Simulation summary

thermal ALD of NiSi on Ni/Si-terminated NiSi(111) from Ni(CO)4, then Si2Cl6, then H2, doses: 10 Pa for 2 s then 100 Pa for 10 s then 100 Pa for 10 s, with 5 s purges by a mean-field microkinetic model on r2SCAN+rVV10//rev-vdW-DF2 (worse than guessing on published processes) (remark: this model missed its lab check; growth from the precursor alone may be false; the model has no sink for the precursor's carbon, so any that stays limits growth; no growth of NiSi, with solid C favoured; that may be false, as this functional puts deposition too far uphill) -> net Ni deposition per ALD cycle at 100 °C 0.00 atoms/nm², net Si deposition per ALD cycle at 100 °C 0.00 atoms/nm²
thermal ALD of NiSi2 on Si-terminated NiSi2(111) from Ni(dmap)2, then Si2Cl6, then H2, doses: 10 Pa for 2 s then 100 Pa for 10 s then 100 Pa for 10 s, with 5 s purges, dmap: 1-dimethylamino-2-propoxide by a mean-field microkinetic model on rev-vdW-DF2 (worse than guessing on published processes) (remark: this model missed its lab check; growth from the precursor alone may be false; the model has no sink for the precursor's carbon, so any that stays limits growth; some by-products' volatility is assumed; saturation is unsure, as dense layers rebuild the surface; no growth of NiSi2, with solid SiO2 favoured; that may be false, as this functional puts deposition too far uphill; not yet steady) -> net Ni deposition per ALD cycle at 200 °C 0.00 atoms/nm², net Si deposition per ALD cycle at 200 °C 0.0074 atoms/nm², net Ni deposition per ALD cycle at 300 °C 0.00 atoms/nm², net Si deposition per ALD cycle at 300 °C 0.035 atoms/nm², net Ni deposition per ALD cycle at 400 °C 0.026 atoms/nm², net Si deposition per ALD cycle at 400 °C 0.052 atoms/nm²
thermal ALD of Ni2Si on Ni-terminated δ-Ni2Si(100) (axes b < a < c) from Ni(PF3)4, then Si3H8, doses: 10 Pa for 2 s then 100 Pa for 10 s, with 5 s purges by a mean-field microkinetic model on optB88-vdW//rev-vdW-DF2 (worse than guessing on published processes) (remark: this model missed its lab check; growth from the precursor alone may be false; saturation is unsure, as dense layers rebuild the surface; unlimited, CVD-like growth from an endless supply of gas, off the film's composition) -> net Ni deposition per ALD cycle at 100 °C 0.80 atoms/nm², net Si deposition per ALD cycle at 100 °C 1.6 atoms/nm², net Ni deposition per ALD cycle at 200 °C 0.43 atoms/nm², net Si deposition per ALD cycle at 200 °C 0.86 atoms/nm², net Ni deposition per ALD cycle at 300 °C 0.43 atoms/nm², net Si deposition per ALD cycle at 300 °C 0.85 atoms/nm²